NbMoSe3Te (P3m1), neutral Mo self-interstitial (Mo_i), 24-site supercell | r²SCAN+rVV10 (remark: doubtful: the average over energy may be far from the value at the Fermi level itself, and can even change the other way) | density of states within about 0.4 eV of the Fermi level 0.455 states/eV per atom
MgZn2-type HfAl2, Sc-for-Hf substitution (Sc_Hf), 1/12 substitution | PBEsol | density of states within about 0.4 eV of the Fermi level 0.374 states/eV per atom
WTiTe4 (P-6m2), Br-for-Te substitution (Br_Te) (next to 3 W), 1/16 substitution | rev-vdW-DF2 | density of states within about 0.4 eV of the Fermi level 0.448 states/eV per atom
rhombohedral Sb (R-3m), Ge substituting for Sb, 1 in 32 | rev-vdW-DF2 | density of states within about 0.4 eV of the Fermi level 0.202 states/eV per atom